Calculated properties

SiHOC(CH3)(CHC(CH3)(O)) on Mo(321) was studied in optB88-vdW//rev-vdW-DF2 (remark: the same calculation in rev-vdW-DF2 missed its lab check), where its E_f (vs. CH4(g), H2O(g), SiH4(g), H2(g)) equals 0.78 eV.
Within B2GP-PLYP-D3(BJ)//ωB97X-D3(BJ), the gas-phase dissociative ionization e⁻ + WOCl4(NHMe2) → WCl4(NHMe2)⁺ + O + 2 e⁻ (remark: not checked against measurements) is found to have a thermochemical reaction threshold ΔE(0 K) of 13.38 eV.